Simulation summary

orthorhombic AgCu₂Sn (Ama2, #40) by PET-OMat-S (machine-learned potential) → ΔHf 0.05 eV per atom
Bi8O8TeSe3 (C2/m) by PBE (remark: doubtful: it includes the strain energy of another functional's geometry) → ΔHf -0.91 eV per atom